Computed values

According to PBEsol, HfZrTi2N4 (Pmmm) (+1.6% biaxial strain in the (010) plane, other dimensions held) has a mean nearest-neighbor separation of 2.191 Å, a shortest Zr–neighbor distance in the first coordination shell of 2.190 Å and a longest Zr–neighbour distance in the first coordination sphere of 2.255 Å.

At the PBE level, Hf3CoPd2Ge3 (Amm2) (on the lattice of Ti3CoPd2Ge3) shows a mean nearest-neighbor separation of 2.498 Å and an average distance from the Hf site to the atoms in its nearest-neighbour shell of 2.815 Å.

At the PBEsol level, Tl3AsSe3 (R3m, No. 160) (+0.75% shear strain between [1-100] and [11-20]) shows a mean nearest-neighbor separation of 2.718 Å, a shortest As–neighbor distance in the first coordination shell of 2.415 Å and a longest As–neighbour distance in the first coordination sphere of 2.416 Å.

At the r²SCAN+rVV10 level, an atomically thin sheet of ordered GeSe0.5Te0.5 (+3% biaxial strain in its plane) shows a mean nearest-neighbor separation of 2.612 Å, a vertical height h between the lowest and highest atoms of 8.742 Å, a shortest Se–neighbor distance in the first coordination shell of 2.522 Å and a longest Se–neighbour distance in the first coordination sphere of 2.658 Å.

At the PBE level, LaYTa2O8 (P2, No. 3) (+1% uniaxial strain along [010], other dimensions held) shows a mean nearest-neighbor separation of 2.007 Å, a shortest La–neighbor distance in the first coordination shell of 2.399 Å and a longest La–neighbour distance in the first coordination sphere of 2.716 Å.

According to PBE, HfTaC (P3m1, No. 156) (on the lattice of TiTaC) has a mean nearest-neighbor separation of 2.173 Å and a mean bond length between the Hf site and its 3 nearest neighbours of 2.214 Å.

At the PBEsol level, Zn2ScAl3O8 (R-3m, No. 166) (on the lattice of Zn2GaAl3O8) shows a mean nearest-neighbor separation of 1.920 Å and a mean bond length between the Sc site and its 6 nearest neighbours of 2.040 Å.

According to PBE, an atomically thin sheet of Pt3GeSe4 has a mean nearest-neighbor separation of 2.500 Å, a vertical height h between the lowest and highest atoms of 2.148 Å, a cell parameter a of 6.710 Å and a mean bond length between the Pt site and its 4 nearest neighbours of 2.463 Å.

According to rev-vdW-DF2, WZrTe4 (P-6m2, No. 187) (on the lattice of WMoTe4) has a mean nearest-neighbor separation of 2.803 Å and a mean bond length between the Zr site and its 6 nearest neighbours of 2.873 Å.

At the PBEsol level, white tin (Sn) (+1% biaxial strain in the (110) plane, other dimensions held) shows a mean nearest-neighbor separation of 3.034 Å, a shortest Sn–neighbor distance in the first coordination shell of 3.034 Å and a longest Sn–neighbour distance in the first coordination sphere of 3.199 Å.

According to PBE, ScTaO4 (I-4m2, No. 119) (on the lattice of YTaO4) has a mean nearest-neighbor separation of 2.056 Å and a mean bond length between the Sc site and its 4 nearest neighbours of 2.142 Å.

According to PBE, an atomically thin sheet of GeTe has a mean nearest-neighbor separation of 2.738 Å, a vertical height h between the lowest and highest atoms of 3.041 Å, a cell parameter a of 4.239 Å, a length of lattice vector b of 4.381 Å and a mean bond length between the Te site and its 3 nearest neighbours of 2.831 Å.